Compound & Space group & Method & Result \\
\hline
rhombohedral Pb$_{2}$SnBr$_{6}$ & R-3m, No. 166 & rVV10 & harmonic average of the effective mass of holes over crystal directions 2.264 m₀; G$_{H}$ 7.57 GPa; VRH-averaged elastic modulus E 20.00 GPa; stiffness matrix element C11 32.42 GPa; stiffness matrix element C12 13.77 GPa \\
rhombohedral Zn$_{7}$S$_{6}$Se & R3m, No. 160 & PBEsol+D3(BJ) & harmonic average of the effective mass of holes over crystal directions 0.427 m₀ \\
tetragonal LuZr$_{2}$NbO$_{8}$ & I-4, No. 82 & DFT-r2SCAN & harmonic average of the effective mass of holes over crystal directions 2.034 m₀ \\
trigonal Ga$_{4}$AlBP$_{6}$ & P3m1, No. 156 & DFT-PBEsol & harmonic average of the effective mass of holes over crystal directions 0.244 m₀; G$_{H}$ 54.58 GPa; VRH-averaged elastic modulus E 136.7 GPa; stiffness matrix element C11 165.5 GPa; stiffness matrix element C12 55.47 GPa \\